rhombohedral MnS (space group R3̄m, #166), under biaxial strain of +1.6% in the (0001) plane | PBEsol | strain component in the direction normal to (0001) -1.431 %